Computed values

## indium gallium zinc oxide (001) surface (P2/m, no. 10)
DFT-r2SCAN results
surface energy: 0.5 J/m^2

## Ba2SiTe4 (P21/m, no. 11)
r2SCAN+rVV10 results
E_form: -1.3 eV per atom

## KAg3GaTa3O12 (0001) surface (R-3m, no. 166)
DFT-r2SCAN results
surface energy: 0.3 J/m^2

## NaLi3TiTeSe3 (310) surface (Pnma, no. 62)
r2SCAN+rVV10 results
remark: may be polar
surface energy: 0.4 J/m^2

## MnTi2O5 (Cmcm)
DFT-HSE06 results
calculated smallest direct band-gap energy Eg,dir: 2.70 eV

## Na2Ba3HgPo2Te2 (P4/nmm, no. 129)
r2SCAN+rVV10 results
E_form: -1.5 eV per atom

## KBaB3O6 (P6322, no. 182)
DFT-r2SCAN results
net magnetization: 0.0 Bohr magnetons per atom

## LiCo3O6 (C2/m, no. 12)
DFT-r2SCAN results
modulus of rigidity (G): 43 GPa
Young's modulus E: 110 GPa

## Ti5HgB8 (P-6m2, no. 187)
DFT-r2SCAN results
modulus of rigidity (G): 148 GPa
Young's modulus E: 360 GPa

## delta-LiV2O5 (Cmcm)
DFT-r2SCAN results
calculated smallest direct band-gap energy Eg,dir: 0.67 eV

## Sr10PbBi4HfO24 (P-1)
DFT-r2SCAN results
bulk modulus B0: 117 GPa

## CeTe2I2 (C2/m, no. 12)
r2SCAN+rVV10 results
modulus of rigidity (G): 7 GPa
Young's modulus E: 16 GPa